Simulation summary

Chlorine on the selenium site (site 1 of 3) in Mg6S2Se3Te (space group P3m1) (1-in-12 replacement) was studied in MACE-MPA-0 (machine-learned potential), where its substitution energy equals 0.03 eV.
Within GGA-PBEsol, Bi substituting for Ge in SiGe (space group P-6m2) (under +0.8% of biaxial strain in the (0001) plane, 1 in 18) is found to have a substitution energy of 1.33 eV.
Ge substituting for P (next to 2 Cd and 2 Ta) in Cd2GaTaP4 (space group Pmm2) (1 in 16) was studied in GGA-PBEsol, where its substitution energy equals 1.62 eV.
Ga substituting for Li in LiPt6Pd (space group P4/mmm) (1 in 4) was studied in PET-OMAD-S (machine-learned potential), where its substitution energy equals -0.24 eV.
Within PET-OMat-S (machine-learned potential), silicon on the aluminum site (site 2 of 2) in ordered AlAs0.5Sb0.5 (space group P2) (1-in-12 replacement) is found to have a substitution energy of 1.25 eV.
Iodine on the selenium site in ordered Cd0.5Hg0.5S0.5Se0.5 (space group P3m1) (1-in-9 replacement) was studied in LDA, where its substitution energy equals 0.05 eV.
Tin on the germanium site in ordered Ge0.5Si0.5O2 (space group P-421m) (1-in-4 replacement) was studied in PBE+D3(BJ) (remark: doubtful: it includes the strain energy of another functional's geometry), where its substitution energy equals 0.67 eV.
Within GGA-PBEsol, aluminum on the silicon site (site 1 of 2) in 4H-silicon carbide (1-in-16 replacement) (remark: doubtful: it includes the strain energy of another functional's geometry) is found to have a substitution energy of 1.80 eV.